DFT results

PBEsol ΔSCF on r2SCAN+rVV10 geometries gives a surface Hf atom (bonded to 4 O, and to O of the adsorbate; 0.8 Å below the adsorbate-free surface's top heavy atom) beside intact adsorbed HCOOH on clean (001) face of HfO2 in the monoclinic phase (surface coverage 0.95 nm⁻²) (remark: its lab check passed, but had no case like this; the surface is metastable, as it has a lower form; its calibration, in a metal, may not carry over; at best metastable, as a reacted form is lower; a bond of the surface opens; less sure for a transition metal in a compound) a BE(Hf 4f7/2) relative to E_vac of the surface prior to adsorption (single-line experimental calibration) of 21.64 eV.